DFT results

According to HSE12, the (100) face of Al1 In1 Se2 [I4/mcm, No. 140] (4.1 Å thin film) has a computed bandgap of 0.60 eV.
According to HISS, the (010) face of scandium(III) sulfide [Fddd, No. 70] (10.3 Å thin film) has a computed bandgap of 2.65 eV. As measured, bulk Sc2S3 (Fddd) has a band gap of 2.8 eV.
According to HISS, Al1 Mg2 Pd5 [Pbam, No. 55] has a computed bandgap of 0.00 eV.
According to HSE06 hybrid DFT, the (100) surface of SrIr2Si2 [I4/mmm] (12.3 Å film) has a computed bandgap of 0.00 eV.
At the DFT (PBEsol) level, Al2 As2 Ga1 In3 Sb4 [P1, No. 1] shows a computed bandgap of 0.16 eV.
According to r²SCAN+rVV10, Nb2 Ni1 Si2 [C2/m, No. 12] has a computed bandgap of 0.00 eV.
At the PBEsol+DMFT level, V4Pd4Ag3Au [C2] shows a computed bandgap of 0.00 eV.
According to DFT-LDA, W2Mo2SeTe7 [Cm] has a computed bandgap of 0.72 eV.